Calculated properties

PBEsol run on grain boundary diffusion of Hf along the Σ5 (310)[001] symmetric tilt grain boundary in fcc Rh (remark: the same calculation in r2SCAN missed its lab check) finished: segregation energy from the Rh lattice interior, most stable bulk site as reference (negative = stable segregation) = -0.83 eV